Calculations on a sheet of GaSe (two layers, parallel, Se over Ga) with LAK yield an electron affinity of 3.38 eV.